r²SCAN on r²SCAN+rVV10 geometries predicts that a surface Ir atom (bonded to 9 Ir, and to Si of the adsorbate; 0.1 Å above the adsorbate-free surface's top heavy atom) beside reacted SiCl4 (split into Cl3Si (on Ir) and Cl (on Ir)) on adsorbate-free Ir (111) facet (at a coverage of 0.98/nm²) (remark: other products may be lower) has a ground-state partial charge on Ir from Bader analysis of -0.62 e and an Ir Bader charge (core-hole state, incl. hole charge) of -0.73 e.